DFT results

With DFT (PBEsol), we obtain for a (010)-oriented AlIn5As6 surface (space group Cm) (t_film = 19.1 Å) a surface energy of 0.55 J/m2.
Calculations on the (010) surface of Al2GaAs3 (space group Imm2) (12.2 Å film) with r2SCAN meta-GGA yield a surface energy of 0.89 J/m2.